Calculations on In<sub>4</sub>GaAs<sub>5</sub> (indium gallium arsenide) in Imm2 with HISS+SOC yield a volume of 26.7 Å³ per atom.
With DFT (LDA), we obtain for InAl<sub>2</sub>N<sub>3</sub> (indium aluminum nitride) in P3m1 a volume of 11.8 Å³ per atom.
With MACE-MPA-0 (machine-learned potential), we obtain for SnZrSi<sub>2</sub>O<sub>7</sub> in C2 a lowest optical phonon at the zone centre (negative if imaginary) of 37.27 cm⁻¹.
With DFT-HSE06, we obtain for WVC<sub>2</sub> (tungsten vanadium carbide) in P31m a lowest optical phonon at the zone centre (negative if imaginary) of 117.9 cm⁻¹.